{"compound": "Zr2Al4C5", "space_group": "R-3m", "method": "DFT (r2SCAN)", "electrons per atom (filled shells, Zr 4d)": 2.7, "electrons per atom (filled shells, Al 3p)": 1.5, "electrons per atom (filled shells, C 2p)": 3.7, "band centre from the Fermi level (filled shells, C 2p) [eV]": -2.76}
{"compound": "SmZrF7", "space_group": "P21", "method": "DFT (r2SCAN)", "electrons per atom (filled shells, Sm 5d)": 0.9, "band centre from the valence band top (filled shells, Sm 5d) [eV]": -2.29, "electrons per atom (filled shells, Zr 4d)": 1.5, "band centre from the valence band top (filled shells, Zr 4d) [eV]": -2.76, "electrons per atom (filled shells, F 2p)": 5.5, "band centre from the valence band top (filled shells, F 2p) [eV]": -1.57}
{"compound": "PdAgZn4", "space_group": "C2/m", "method": "DFT (r2SCAN)", "electrons per atom (filled shells, Pd 4d)": 9.6, "band centre from the Fermi level (filled shells, Pd 4d) [eV]": -3.31, "electrons per atom (filled shells, Ag 4d)": 9.9, "band centre from the Fermi level (filled shells, Ag 4d) [eV]": -5.49, "electrons per atom (filled shells, Zn 3d)": 10, "band centre from the Fermi level (filled shells, Zn 3d) [eV]": -7.76}
{"compound": "SrHfO3", "space_group": "P4/mbm", "method": "DFT (r2SCAN)", "electrons per atom (filled shells, Hf 5d)": 1.8, "band centre from the valence band top (filled shells, Hf 5d) [eV]": -2.85, "electrons per atom (filled shells, O 2p)": 5.1, "band centre from the valence band top (filled shells, O 2p) [eV]": -1.79}
{"compound": "BaGdFe2O5", "space_group": "Pmma", "method": "r²SCAN+U", "electrons per atom (filled shells, Ba 5p)": 5.9, "band centre from the valence band top (filled shells, Ba 5p) [eV]": -12.58, "electrons per atom (filled shells, Gd 5d)": 1.2, "band centre from the valence band top (filled shells, Gd 5d) [eV]": -4.22, "electrons per atom (filled shells, Gd 4f)": 7.1, "band centre from the valence band top (filled shells, Gd 4f) [eV]": -4.02}
{"compound": "Ba3Fe2PtO9", "space_group": "P63mc", "method": "r²SCAN+U", "electrons per atom (filled shells, O 2p)": 5.1, "band centre from the valence band top (filled shells, O 2p) [eV]": -2.74}
{"compound": "Co4B6O13", "space_group": "I-43m", "method": "r²SCAN+U", "electrons per atom (filled shells, Co 3d)": 7.2, "band centre from the valence band top (filled shells, Co 3d) [eV]": -2.38, "electrons per atom (filled shells, B 2p)": 1.1, "band centre from the valence band top (filled shells, B 2p) [eV]": -6.43, "electrons per atom (filled shells, O 2p)": 5.0, "band centre from the valence band top (filled shells, O 2p) [eV]": -3.96}
{"compound": "YbPt(CO3)2", "space_group": "P-1", "method": "DFT (r2SCAN)", "electrons per atom (filled shells, C 2p)": 1.4, "band centre from the Fermi level (filled shells, C 2p) [eV]": -9.92, "electrons per atom (filled shells, O 2p)": 4.4, "band centre from the Fermi level (filled shells, O 2p) [eV]": -6.95}
{"compound": "Pr2GeO4(CN2)", "space_group": "P-1", "method": "DFT (r2SCAN)", "electrons per atom (filled shells, Pr 5d)": 1.2, "band centre from the valence band top (filled shells, Pr 5d) [eV]": -3.47, "electrons per atom (filled shells, Ge 4s)": 0.6, "band centre from the valence band top (filled shells, Ge 4s) [eV]": -7.35, "electrons per atom (filled shells, Ge 4p)": 0.9, "band centre from the valence band top (filled shells, Ge 4p) [eV]": -4.55}
{"compound": "BaIn6", "space_group": "Cmcm", "method": "DFT (r2SCAN)", "electrons per atom (filled shells, Ba 5p)": 5.9, "band centre from the Fermi level (filled shells, Ba 5p) [eV]": -14.19, "electrons per atom (filled shells, In 5s)": 1.2, "band centre from the Fermi level (filled shells, In 5s) [eV]": -5.52, "electrons per atom (filled shells, In 5p)": 2.1, "band centre from the Fermi level (filled shells, In 5p) [eV]": -2.86}
{"compound": "TaPd6Au", "space_group": "P4/mmm", "method": "DFT (r2SCAN)", "electrons per atom (filled shells, Ta 5d)": 3.6, "band centre from the Fermi level (filled shells, Ta 5d) [eV]": -3.39, "electrons per atom (filled shells, Pd 4d)": 9.3, "band centre from the Fermi level (filled shells, Pd 4d) [eV]": -2.82, "electrons per atom (filled shells, Au 5d)": 9.7, "band centre from the Fermi level (filled shells, Au 5d) [eV]": -3.93}
{"compound": "Hf6FeSi2", "space_group": "P-62m", "method": "DFT (r2SCAN)", "electrons per atom (filled shells, Hf 5d)": 3.1, "band centre from the Fermi level (filled shells, Hf 5d) [eV]": -1.87, "electrons per atom (filled shells, Fe 3d)": 6.8, "band centre from the Fermi level (filled shells, Fe 3d) [eV]": -2.33, "electrons per atom (filled shells, Si 3p)": 3.1, "band centre from the Fermi level (filled shells, Si 3p) [eV]": -2.87}
{"compound": "Y5In2Ga", "space_group": "Pbam", "method": "DFT (r2SCAN)", "electrons per atom (filled shells, Y 4d)": 2.0, "band centre from the Fermi level (filled shells, Y 4d) [eV]": -1.44, "electrons per atom (filled shells, In 5s)": 1.2, "band centre from the Fermi level (filled shells, In 5s) [eV]": -5.57, "electrons per atom (filled shells, In 5p)": 2.5, "band centre from the Fermi level (filled shells, In 5p) [eV]": -1.54}
{"compound": "C10H16CoO10", "space_group": "P-1", "method": "r²SCAN+U+rVV10", "electrons per atom (filled shells, O 2p)": 4.8, "band centre from the valence band top (filled shells, O 2p) [eV]": -4.83}
{"compound": "CaPuBr6", "space_group": "R-3", "method": "r²SCAN+U", "electrons per atom (filled shells, Pu 6d)": 2.2, "electrons per atom (filled shells, Pu 5f)": 4.9, "band centre from the valence band top (filled shells, Pu 5f) [eV]": -1.86, "electrons per atom (filled shells, Br 4p)": 5.4, "band centre from the valence band top (filled shells, Br 4p) [eV]": -1.30}
{"compound": "Mn(H2SO4)2(HSO4)2", "space_group": "P21/c", "method": "r²SCAN+U+rVV10", "electrons per atom (filled shells, Mn 3d)": 5.1, "band centre from the valence band top (filled shells, Mn 3d) [eV]": -1.71, "electrons per atom (filled shells, H 1s)": 0.4, "band centre from the valence band top (filled shells, H 1s) [eV]": -9.61, "electrons per atom (filled shells, S 3p)": 1.3, "band centre from the valence band top (filled shells, S 3p) [eV]": -7.65}
{"compound": "LaAu3(CN)6·3H2O", "space_group": "P63/mcm", "method": "r²SCAN+rVV10", "electrons per atom (filled shells, C 2p)": 2.5, "band centre from the valence band top (filled shells, C 2p) [eV]": -4.47, "electrons per atom (filled shells, O 2p)": 4.9, "band centre from the valence band top (filled shells, O 2p) [eV]": -5.38, "electrons per atom (filled shells, N 2p)": 3.6, "band centre from the valence band top (filled shells, N 2p) [eV]": -4.00}
{"compound": "Na3FeSn3S8", "space_group": "R-3m", "method": "DFT (r2SCAN)", "electrons per atom (filled shells, Fe 3d)": 6.3, "band centre from the Fermi level (filled shells, Fe 3d) [eV]": -3.82, "electrons per atom (filled shells, Sn 5s)": 1.3, "band centre from the Fermi level (filled shells, Sn 5s) [eV]": -8.23, "electrons per atom (filled shells, Sn 5p)": 1.9, "electrons per atom (filled shells, S 3p)": 4.8}
{"compound": "ZnIn2Ga", "space_group": "R3m", "method": "DFT (r2SCAN)", "electrons per atom (filled shells, Ga 4s)": 1.3, "band centre from the Fermi level (filled shells, Ga 4s) [eV]": -6.17, "electrons per atom (filled shells, Ga 4p)": 2.5, "band centre from the Fermi level (filled shells, Ga 4p) [eV]": -3.45}
{"compound": "WMnPt14", "space_group": "P4/mmm", "method": "DFT (r2SCAN)", "electrons per atom (filled shells, W 5d)": 4.7, "band centre from the Fermi level (filled shells, W 5d) [eV]": -3.95, "electrons per atom (filled shells, Mn 3d)": 5.5, "band centre from the Fermi level (filled shells, Mn 3d) [eV]": -2.90, "electrons per atom (filled shells, Pt 5d)": 8.9, "band centre from the Fermi level (filled shells, Pt 5d) [eV]": -3.52}
{"compound": "CsBr4", "space_group": "P21/c", "method": "r²SCAN+rVV10", "electrons per atom (filled shells, Cs 5p)": 6.0, "band centre from the valence band top (filled shells, Cs 5p) [eV]": -6.62, "electrons per atom (filled shells, Br 4p)": 5.2, "band centre from the valence band top (filled shells, Br 4p) [eV]": -1.64}
{"compound": "Rb5InI6", "space_group": "C2/m", "method": "r²SCAN+rVV10", "electrons per atom (filled shells, Rb 4p)": 6.0, "band centre from the valence band top (filled shells, Rb 4p) [eV]": -10.30, "electrons per atom (filled shells, In 5s)": 2.0, "band centre from the valence band top (filled shells, In 5s) [eV]": -2.45, "electrons per atom (filled shells, In 5p)": 0.9, "electrons per atom (filled shells, I 5p)": 5.7}
{"compound": "Mo2NiB2", "space_group": "Immm", "method": "DFT (r2SCAN)", "electrons per atom (filled shells, Mo 4d)": 5.1, "band centre from the Fermi level (filled shells, Mo 4d) [eV]": -3.52, "electrons per atom (filled shells, Ni 3d)": 8.7, "band centre from the Fermi level (filled shells, Ni 3d) [eV]": -2.89, "electrons per atom (filled shells, B 2p)": 2.6, "band centre from the Fermi level (filled shells, B 2p) [eV]": -4.85}
{"compound": "Na2Pu2O7", "space_group": "C2/m", "method": "r²SCAN+U", "electrons per atom (filled shells, Pu 6d)": 1.5, "band centre from the valence band top (filled shells, Pu 6d) [eV]": -3.82, "electrons per atom (filled shells, Pu 5f)": 4.8, "band centre from the valence band top (filled shells, Pu 5f) [eV]": -1.76, "electrons per atom (filled shells, O 2p)": 4.5, "band centre from the valence band top (filled shells, O 2p) [eV]": -2.86}